{"formula": "wurtzite GaN", "sg": "P63mc", "case": "Co on Ga's site, charge +1, spin 5/2, about C3v symmetry, nucleus: Ga with 4 N at 1.94 to 1.99 Å, 3.2 Å from the atom with the most spin, mean of 3 alike", "xc": "hybrid DFT (HSE06)", "⁶⁹Ga nuclear quadrupole coupling eQV_zz/h [MHz]": 16.9, "electric field gradient asymmetry parameter": 0.02, "integrated spin magnetization in the atom's Voronoi volume [electrons]": 0.010, "p contribution to the site's PAW-sphere spin magnetisation [electrons]": 0.006, "integrated d spin density inside the atomic PAW sphere [electrons]": 0.006}